Calculated properties

| Formula | Symmetry | System | Functional | Remark | Result |
|---|---|---|---|---|---|
| LaCuO3 | R-3c | - | rMGGAC | - | DOS near E_F (about ±0.4 eV) 0.243 states/eV per atom |
| monoclinic Sr2YAgSe4 | P2/m, monoclinic | under 8 GPa | DFT (r2SCAN) | without LO-TO splitting | ω_max(Γ) 222 cm-1 |